We ran SevenNet-0 (machine-learned potential) on AgIn2H7 (R-3m) (remark: without LO-TO splitting) and found that its highest zone-center phonon frequency is 1096 cm-1.
We ran CHGNet 0.3.0 (machine-learned potential) on OsBi6O12 (R-3, #148) and found that its bulk modulus is 75 GPa.
We ran DFT (PBEsol) on Ca2In6Cd (P-3m1, #164) (on the lattice of Sr2In6Cd) and found that its mean distance to the nearest neighbour is 3.057 Å and its mean distance from the Ca site to its 18 nearest neighbours is 3.756 Å.
We ran MACE-MPA-0 (machine-learned potential) on CoSnAl2 (Cmcm) (on the lattice of CoGaAl2) and found that its shear modulus (Hill average) is 71.65 GPa, its Young's modulus (Hill average) is 191.6 GPa, its Poisson's ratio (Hill average) is 0.337, its longitudinal speed of sound in a polycrystal is 6.533 km/s, its transverse speed of sound in a polycrystal is 3.240 km/s and its elastic Debye temperature is 448.3 K.
We ran DFT (PBEsol) on Bi6O8Se (R-3, #148) and found that its formation energy is -1.16 eV/atom.
We ran PET-OMat-S (machine-learned potential) on LaFeIrSi2 (F222, #22) (F222 order) and found that its volume is 17.1 Å³/atom.
When CdSnO3 (R32, #155) is calculated with SevenNet-l3i5 (machine-learned potential), the lowest optical phonon at the zone centre (negative if imaginary) is 69.46 cm⁻¹.
We ran MACE-MPA-0 (machine-learned potential) on VCd3 (Pm-3m) and found that its longitudinal speed of sound in a polycrystal is 3.401 km/s, its transverse speed of sound in a polycrystal is 1.722 km/s and its elastic Debye temperature is 212.5 K.
When AuCu3-type UAl3 (+2.25% uniaxial strain along [001]) is calculated with SevenNet-0 (machine-learned potential) (remark: not the ground state; without LO-TO splitting), the highest zone-center phonon frequency is 241 cm-1.
We ran PET-OMat-S (machine-learned potential) on MgNa2SiSe4 (I-42m, #121) (on the lattice of MgAg2SiSe4) and found that its elastic constant C11 is 56.68 GPa, its elastic constant C12 is 43.06 GPa, its elastic constant C13 is 44.00 GPa, its elastic constant C33 is 61.46 GPa and its elastic constant C44 is -6.02 GPa.
We ran DFT (PBEsol) on UNCl (P4/nmm, #129) (+1% uniaxial strain along [001]) and found that its mean transverse strain is -0.206 %.
When NaCa2AlSe4 (I-42m, #121) is calculated with DFT (PBEsol) (remark: without LO-TO splitting), the highest zone-center phonon frequency is 354 cm-1.